formula & system & theory & remark & ⟨σ$_{ion}$ v⟩ for Maxwellian electrons at kT_e = 2 eV [m³/s] & ⟨σ$_{ion}$ v⟩ for Maxwellian electrons at kT_e = 3 eV [m³/s] & ⟨σ$_{ion}$ v⟩ for Maxwellian electrons at kT_e = 5 eV [m³/s] & ⟨σ$_{ion}$ v⟩ for Maxwellian electrons at kT_e = 10 eV [m³/s] \\
\hline
gaseous WOCl4(NHMe2) & name: tetrachloro(dimethylamine)oxotungsten & binary-encounter-Bethe (BEB) theory on Hartree-Fock orbitals with an ωB97M-V threshold & not checked against measurements; Hartree-Fock's electronic state may differ from DFT's & 2.7e-16 & 3e-15 & 2.4e-14 & 1.5e-13 \\
gaseous SnMe3Cl & name: chlorotrimethyltin & binary-encounter-Bethe (BEB) theory on Hartree-Fock orbitals with an ωB97M-V threshold & not checked against measurements & 3.8e-16 & 3.2e-15 & 2.2e-14 & 1.1e-13 \\
gaseous Sn(NHMe)4 & name: tetrakis(methylamido)tin & binary-encounter-Bethe (BEB) theory on Hartree-Fock orbitals with an ωB97M-V threshold & not checked against measurements & 8.9e-16 & 5.9e-15 & 3.4e-14 & 1.7e-13 \\
gaseous Te(tBu) & name: (tert-butyl)tellurium & binary-encounter-Bethe (BEB) theory on Hartree-Fock orbitals with an ωB97M-V threshold & not checked against measurements & 9.2e-16 & 5.5e-15 & 2.9e-14 & 1.3e-13 \\